Crystal	Symmetry	Method	Largest magnetic moment from the spin density integrated over an atomic sphere [Bohr magnetons]
AgBiFe2O6(O2)	P1	r2SCAN+U	3.79